DFT results

Compound & Symmetry & Method & Free f ion's effective moment at 300 K [μB] \\
\hline
barium thulium oxide Ba$_{3}$Tm$_{2}$O$_{6}$ & R$\bar{3}$c & the free ion's multiplets & 7.6 \\
NaEuHf2O6 & Cmmm & the free ion's multiplets & 3.1 \\
Sm3Y3MoTe2 & P-62m & the free ion's multiplets & 1.6 \\
Na$_{2}$AcCmPo$_{4}$ & I$\bar{4}$m2 & the free ion's multiplets & 7.7 \\
double perovskite Ba$_{2}$EuO$_{6}$Sb & - & the free ion's multiplets & 3.1 \\
europium copper germanide EuCu$_{2}$Ge$_{2}$ & I4/mmm & the free ion's multiplets & 7.9 \\
EuHfO3 & Pnma & the free ion's multiplets & 7.9 \\
SnCu5Sm & Pnma, no. 62 & the free ion's multiplets & 1.6 \\
europium oxide EuO & Fm$\bar{3}$m & the free ion's multiplets & 7.9 \\
KSmPdO3 & C2/m & the free ion's multiplets & 1.6 \\
sodium dysprosium scandium selenide Na$_{2}$DyScSe$_{4}$ & R$\bar{3}$m & the free ion's multiplets & 10.6 \\
intermetallic Eu$_{3}$Mg & Immm & the free ion's multiplets & 7.9 \\
potassium ytterbium oxide KYbO$_{2}$ & I$\bar{4}$2d & the free ion's multiplets & 4.5 \\
U3P3S & C2, no. 5 & the free ion's multiplets & 3.7 \\
EuLaO$_{2}$Se & I4mm & the free ion's multiplets & 3.1 \\
intermetallic Sm$_{5}$ZnBi$_{3}$ & P6$_{3}$/mcm & the free ion's multiplets & 1.6 \\
YbBO3 & R-3c & the free ion's multiplets & 4.5 \\
sodium europium oxide NaEuO$_{2}$ & I4$_{1}$/amd & the free ion's multiplets & 3.1 \\
neptunium boride NpB$_{2}$ & P6/mmm & the free ion's multiplets & 3.8 \\
Gd$_{4}$KN$_{3}$O$_{2}$ & R$\bar{3}$m & the free ion's multiplets & 7.9 \\
NaGdSiS4 & Pnma & the free ion's multiplets & 7.9 \\
europium tin iodide Eu$_{3}$SnI$_{8}$ & P$\bar{3}$m1 & the free ion's multiplets & 7.9 \\
As$_{3}$N$_{4}$U$_{4}$ & Amm2 & the free ion's multiplets & 3.7 \\
EuHfO$_{6}$P & Fmm2 & the free ion's multiplets & 3.1 \\